{"compound": "UPdPt6", "space_group": "P4/mmm", "method": "r2SCAN meta-GGA", "mean Bader charge (U) [e]": 1.80, "mean Bader charge (Pd) [e]": 0.10, "mean Bader charge (Pt) [e]": -0.32}
{"compound": "BaLa₄Al₅", "space_group": "P4/mmm, tetragonal", "method": "r2SCAN meta-GGA", "mean Bader charge (Ba) [e]": 1.03, "mean Bader charge (La) [e]": 1.10, "mean Bader charge (Al) [e]": -1.09}
{"compound": "SrNiPN", "space_group": "P4/nmm, tetragonal", "method": "r2SCAN meta-GGA", "mean Bader charge (Sr) [e]": 1.48, "mean Bader charge (Ni) [e]": 0.05, "mean Bader charge (P) [e]": 0.47, "mean Bader charge (N) [e]": -2.00}
{"compound": "LaWN₃", "space_group": "R3m, rhombohedral", "method": "r2SCAN meta-GGA", "mean Bader charge (La) [e]": 2.02, "mean Bader charge (W) [e]": 2.60, "mean Bader charge (N) [e]": -1.54}
{"compound": "FeNiPt", "space_group": "C2, monoclinic", "method": "r2SCAN meta-GGA", "mean Bader charge (Fe) [e]": 0.71, "mean Bader charge (Ni) [e]": 0.09, "mean Bader charge (Pt) [e]": -0.80}
{"compound": "PtIn₃Ga", "space_group": "C2/m, monoclinic", "method": "r2SCAN meta-GGA", "mean Bader charge (Pt) [e]": -1.30, "mean Bader charge (In) [e]": 0.32, "mean Bader charge (Ga) [e]": 0.34}
{"compound": "CaY₃Mn₄Si₄", "space_group": "P4mm, tetragonal", "method": "r2SCAN meta-GGA", "mean Bader charge (Ca) [e]": 1.32, "mean Bader charge (Y) [e]": 1.51, "mean Bader charge (Mn) [e]": 0.31, "mean Bader charge (Si) [e]": -1.78}
{"compound": "Gd₃Y₅O₁₂", "space_group": "P1, triclinic", "method": "r2SCAN meta-GGA", "mean Bader charge (Gd) [e]": 2.12, "mean Bader charge (Y) [e]": 2.21, "mean Bader charge (O) [e]": -1.45}
{"compound": "HfCuZn₁₁", "space_group": "C2/m, monoclinic", "method": "r2SCAN meta-GGA", "mean Bader charge (Hf) [e]": 1.49, "mean Bader charge (Cu) [e]": -0.33, "mean Bader charge (Zn) [e]": -0.11}
{"compound": "TiVMo₂O₆", "space_group": "R3, rhombohedral", "method": "r2SCAN+U", "mean Bader charge (Ti) [e]": 2.33, "mean Bader charge (V) [e]": 1.62, "mean Bader charge (Mo) [e]": 1.93, "mean Bader charge (O) [e]": -1.30}
{"compound": "C₅H₅N₅O₅", "space_group": "C2/c, monoclinic", "method": "r2SCAN+rVV10", "mean Bader charge (C) [e]": 0.62, "mean Bader charge (H) [e]": 0.46, "mean Bader charge (O) [e]": -0.54, "mean Bader charge (N) [e]": -0.53}
{"compound": "Ti3MoZn2", "space_group": "Cmmm", "method": "r2SCAN meta-GGA", "mean Bader charge (Ti) [e]": 1.15, "mean Bader charge (Mo) [e]": -1.38, "mean Bader charge (Zn) [e]": -1.03}
{"compound": "HfRhGe", "space_group": "Pnma, orthorhombic", "method": "r2SCAN meta-GGA", "mean Bader charge (Hf) [e]": 1.67, "mean Bader charge (Rh) [e]": -1.01, "mean Bader charge (Ge) [e]": -0.66}
{"compound": "Sr₂CaTe₃", "space_group": "Immm, orthorhombic", "method": "r2SCAN+rVV10", "mean Bader charge (Sr) [e]": 1.48, "mean Bader charge (Ca) [e]": 1.50, "mean Bader charge (Te) [e]": -1.48}
{"compound": "EuNiIn₄", "space_group": "Cmcm, orthorhombic", "method": "r2SCAN meta-GGA", "mean Bader charge (Eu) [e]": 1.24, "mean Bader charge (Ni) [e]": -0.65, "mean Bader charge (In) [e]": -0.15}
{"compound": "MgPd₆Ag₅", "space_group": "Cmmm, orthorhombic", "method": "r2SCAN meta-GGA", "mean Bader charge (Mg) [e]": 1.61, "mean Bader charge (Pd) [e]": -0.31, "mean Bader charge (Ag) [e]": 0.05}